Simulation summary

With PBE+D3, we obtain for a (0001)-oriented surface of Ga1 In1 O3 (space group R-3) (4.7 Å thick layer) a computed band gap of 1.33 eV. As measured, bulk Ga1 In1 O3 (β-Ga2O3 type, C2/m) has a band gap of 3.3 eV (approximate).
Calculations on the (010) surface of Hf5NbC6 (space group C2/m) (14.7 Å film) with PBE yield a surface energy of 3.48 J/m2.
With PET-OMAD-S+D3(BJ) (machine-learned potential), we obtain for a (10-10)-oriented surface of wurtzite ZnS (space group P63mc) (6.6 Å thick layer) a surface energy of 0.72 J/m2.
Calculations on ordered Ge0.5Si0.5O2 (space group Cmmm) with mBJ yield a computed widest gap near the Fermi level of 4.385 eV and a computed gap between filled and empty levels of 4.385 eV.
With r²SCAN, we obtain for the (11-20) surface of TiHfCN (space group R3m) (9.5 Å film) a density of states within about 0.2 eV of the Fermi level of 0.377 states/eV per atom.
With PET-OMat-S (machine-learned potential), we obtain for AgCuAl3 (space group P3m1) a bulk modulus of 88 GPa.
With PBEsol, we obtain for the (100) surface of Cs2FI (space group P4/mbm) (17.4 Å film) a mean distance to the nearest neighbour of 3.065 Å, a distance between the film's outermost nuclei of 15.62 Å and a shortest distance between two atoms of 2.741 Å.
Calculations on Mo3 Nb1 S7 Se1 (space group P3m1) with GFN1-xTB (tight binding) (remark: doubtful: it relaxed to a cell whose proportions differ from the given one's by over 8%) yield a density of states within about 0.4 eV of the Fermi level of 0.258 states/eV per atom.
Calculations on a neutral Cu interstitial in GaAl4P5 (space group Cm) (30-atom cell, from the pure elements) with PBE yield a formation energy of 1.87 eV.
With LDA, we obtain for a (001)-oriented surface of C3 Nb2 Ta1 (space group I4/mmm) (20.2 Å thick layer) a work function of 4.05 eV.
Calculations on HfTi3C2N2 (space group Pmm2) with PBEsol yield a lattice constant a of 3.074 Å, a lattice constant b of 4.318 Å and a lattice constant c of 6.158 Å.
Calculations on a (100)-oriented surface of ordered Hf0.25Ti0.75 (space group Imm2) (7.5 Å thick layer) with PBEsol yield a mean distance to the nearest neighbour of 2.780 Å, a distance between the film's outermost nuclei of 5.892 Å and a shortest distance between two atoms of 2.745 Å.
With r2SCAN+D3(BJ), we obtain for Ge substituting for Hf (next to 6 S) in HfSSe (space group P-3m1) (1 in 8) a net spin moment of the cell of 0.001 μB and a largest spin moment on one atom of 0.000 μB.
Calculations on Cu1 Ni2 Zn1 (space group Fm-3m) with LDA yield a mean Fermi velocity of 6.289 10⁵ m/s.
Calculations on Al1 La2 O6 Sc1 (space group R-3) with r2SCAN0 yield a computed band gap of 7.36 eV.
Calculations on a selenium-on-arsenic substitution (Se(As)) in chalcopyrite BeSiAs2 (space group I-42d) (site fraction 1/16) with WC (remark: doubtful) yield a net spin moment of the cell of 0.043 μB and a largest spin moment on one atom of 0.003 μB.